{"formula": "reaction Ti(N(CH3)2)4* → Ti(CH3NCH2)(N(CH3)2)3* + H* on Si-terminated C54-TiSi2(111) precovered with 5.5 I per nm²", "case": "1.82 nm² of surface per periodic cell", "xc": "harmonic transition-state theory on r2SCAN+rVV10//rev-vdW-DF2", "remark": "the same calculation in rev-vdW-DF2 missed its lab check on clean surfaces' barriers; the barrier may be too high, as the path starts above the reactants' lowest state; may be too fast, as any rise to the separated fragments isn't counted", "base-10 logarithm of the forward reaction rate constant in s⁻¹ at 200 °C": 5.1, "base-10 logarithm of the forward reaction rate constant in s⁻¹ at 300 °C": 6.3, "base-10 logarithm of the forward reaction rate constant in s⁻¹ at 400 °C": 7.2}
{"formula": "the reaction Al(CH3CH(CH2)CH3)3* → Al(CH3CH(CH2)CH3)2* + CH3CH(CH2)CH3* on Al/Ni-terminated NiAl(110) precovered with 1.8 CH2CHCH2 per nm²", "case": "1.64 nm² cell", "xc": "harmonic transition-state theory on optB88-vdW//rev-vdW-DF2", "remark": "the same calculation in rev-vdW-DF2 missed its lab check on clean surfaces' barriers; the barrier may be too high, as the path starts above the reactants' lowest state; the saddle has no imaginary mode on a rigid slab; the layer rearranges into a higher form than its reference, and a lower one may exist; may be too fast, as any rise to the separated fragments isn't counted", "base-10 logarithm of the forward reaction rate constant in s⁻¹ at 200 °C": 5.1, "base-10 logarithm of the forward reaction rate constant in s⁻¹ at 300 °C": 6.2, "base-10 logarithm of the forward reaction rate constant in s⁻¹ at 400 °C": 7.0}
{"formula": "Si(CH₃)₂(N(C(CH₃)(NCH₃))(CH₃))* → Si(CH₃)(N(C(CH₃)(NCH₃))(CH₃))* + CH₃* on Co(0001)", "xc": "harmonic transition-state theory on r2SCAN+rVV10//rev-vdW-DF2", "remark": "the same calculation in rev-vdW-DF2 missed its lab check on barriers", "base-10 logarithm of the forward reaction rate constant in s⁻¹ at 200 °C": 5.4, "base-10 logarithm of the forward reaction rate constant in s⁻¹ at 300 °C": 6.6, "base-10 logarithm of the forward reaction rate constant in s⁻¹ at 400 °C": 7.5, "log10(k_rev/s⁻¹) at 300 °C, per site at unit coverages": 6.5}
{"formula": "the reaction N2H4* + I* → NH2NH* + HI* on Hf/N-terminated HfN(100)", "xc": "harmonic transition-state theory on optB88-vdW//rev-vdW-DF2", "remark": "the same calculation in rev-vdW-DF2 missed its lab check on barriers; freeing the products takes more than this barrier; a lower minimum lies just before the saddle; probably too high; no saddle, and the path may rise further; a reactant or product has no intact minimum", "log10 of the forward rate constant in site⁻¹ s⁻¹ at 200 °C and unit coverages": -1.5, "log10 of the forward rate constant in site⁻¹ s⁻¹ at 300 °C and unit coverages": 1.2, "log10 of the forward rate constant in site⁻¹ s⁻¹ at 400 °C and unit coverages": 3.2}
{"formula": "reaction Al(C₂H₅)₃* + RuCl₄* → Al(C₂H₅)₃Cl* + RuCl₃* on the Al/Ru-terminated RuAl(110) surface", "xc": "harmonic transition-state theory on RPBE//rev-vdW-DF2", "remark": "close to its periodic image, so may depend on the cell's size; the path's real top is probably higher; only an estimate, as no saddle converged; further bonds break past the saddle", "log10 of the forward rate constant in site⁻¹ s⁻¹ at 200 °C and unit coverages": -12.2, "log10 of the forward rate constant in site⁻¹ s⁻¹ at 300 °C and unit coverages": -7.8, "log10 of the forward rate constant in site⁻¹ s⁻¹ at 400 °C and unit coverages": -4.8}
{"formula": "the reaction Rh(EtCp)(cod)* + O* → Rh(cyclo[C(CHCH3)CHCHCHCH])(cod)* + OH* on Rh(211) precovered with 7.9 O per nm²", "case": "1.78 nm² cell, cod: 1,5-cyclooctadiene", "xc": "harmonic transition-state theory on optB88-vdW//rev-vdW-DF2", "remark": "the same calculation in rev-vdW-DF2 missed its lab check on clean surfaces' barriers; the layer rearranges into a higher form than its reference, and a lower one may exist; may be too fast, as any rise to the separated fragments isn't counted", "log10 of the forward rate constant in site⁻¹ s⁻¹ at 200 °C and unit coverages": -2.4, "log10 of the forward rate constant in site⁻¹ s⁻¹ at 300 °C and unit coverages": 0.1, "log10 of the forward rate constant in site⁻¹ s⁻¹ at 400 °C and unit coverages": 1.9}
{"formula": "dissociation of adsorbed SiH₃CH₃ into adsorbed SiH₂CH₃ and adsorbed H on the Si-terminated (011) surface of PtSi (b < a < c setting) precovered with 17.7 Pt per nm²", "case": "1.58 nm² of surface per periodic cell", "xc": "harmonic transition-state theory on rev-vdW-DF2", "remark": "this method missed its lab check on clean surfaces' barriers; an adsorbed state may be short-lived; it may split as it lands; no saddle was found on the path", "base-10 logarithm of the forward reaction rate constant in s⁻¹ at 200 °C": 13.0, "base-10 logarithm of the forward reaction rate constant in s⁻¹ at 300 °C": 13.1, "base-10 logarithm of the forward reaction rate constant in s⁻¹ at 400 °C": 13.1}
{"formula": "reaction SiH3N(CH3)2* → SiH2N(CH3)2* + H* on Si-terminated IrSi(011) (axes b < a < c) precovered with 3.8 PF3 per nm²", "case": "1.57 nm² of surface per periodic cell", "xc": "harmonic transition-state theory on optB88-vdW//rev-vdW-DF2", "remark": "the same calculation in rev-vdW-DF2 missed its lab check on clean surfaces' barriers; the layer rearranges into a higher form than its reference, and a lower one may exist; may be too fast, as any rise to the separated fragments isn't counted", "base-10 logarithm of the forward reaction rate constant in s⁻¹ at 200 °C": 8.7, "base-10 logarithm of the forward reaction rate constant in s⁻¹ at 300 °C": 9.3, "base-10 logarithm of the forward reaction rate constant in s⁻¹ at 400 °C": 9.8}
{"formula": "the reaction MoH2Cp2* → MoH2(Cp)* + (Cp)* on Mo(321)", "xc": "harmonic transition-state theory on rev-vdW-DF2", "remark": "this method missed its lab check on barriers; an adsorbate's ring lies on the surface, and has nearly left its metal; the saddle has no imaginary mode on a rigid slab; it probably has a faster way to split", "base-10 logarithm of the forward reaction rate constant in s⁻¹ at 200 °C": 12.4, "base-10 logarithm of the forward reaction rate constant in s⁻¹ at 300 °C": 12.5, "base-10 logarithm of the forward reaction rate constant in s⁻¹ at 400 °C": 12.5}
{"formula": "Si₂H₆ decomposition (Si₂H₆* → 2 SiH₃*) on Si-terminated NbSi₂(101̄2) predosed with 7.8 CH₃O per nm²", "case": "1.53 nm² of surface per periodic cell", "xc": "harmonic transition-state theory on optB88-vdW//rev-vdW-DF2", "remark": "the same calculation in rev-vdW-DF2 missed its lab check on clean surfaces' barriers; the surface itself rearranges; an adsorbed state may be short-lived; it may split as it lands; the barrier may be too low, as DFT didn't follow the whole path", "base-10 logarithm of the forward reaction rate constant in s⁻¹ at 200 °C": -19.3, "base-10 logarithm of the forward reaction rate constant in s⁻¹ at 300 °C": -14.1, "base-10 logarithm of the forward reaction rate constant in s⁻¹ at 400 °C": -10.4}
{"formula": "reaction Ti(cyclo[CCHCHCHCH])(N(CH3)2)3* → Ti(N(CH3)2)3* + cyclo[CCHCHCHCH]* on Si-terminated TiSi(210) (axes b < c < a)", "xc": "harmonic transition-state theory on RPBE//rev-vdW-DF2", "remark": "an adsorbate's ring lies on the surface, and has nearly left its metal", "base-10 logarithm of the forward reaction rate constant in s⁻¹ at 200 °C": 2.8, "base-10 logarithm of the forward reaction rate constant in s⁻¹ at 300 °C": 4.4, "base-10 logarithm of the forward reaction rate constant in s⁻¹ at 400 °C": 5.5}
{"formula": "reaction Cu(Me-amd)* → Cu* + Me-amd* on Al-terminated θ-CuAl2(001) precovered with 6.2 C2H5 per nm²", "case": "1.46 nm² cell, Me-amd: N,N'-dimethylacetamidinate", "xc": "harmonic transition-state theory on r2SCAN+rVV10//rev-vdW-DF2", "remark": "the same calculation in rev-vdW-DF2 missed its lab check on clean surfaces' barriers; the surface itself rearranges; the layer rearranges into a higher form than its reference, and a lower one may exist; the layer has a lower arrangement that the search missed; the barrier may be far too high, as the path may not begin at the reactant's lowest pose; the saddle has no imaginary mode on a rigid slab; may be too fast, as any rise to the separated fragments isn't counted", "base-10 logarithm of the forward reaction rate constant in s⁻¹ at 200 °C": 7.0, "base-10 logarithm of the forward reaction rate constant in s⁻¹ at 300 °C": 7.8, "base-10 logarithm of the forward reaction rate constant in s⁻¹ at 400 °C": 8.3}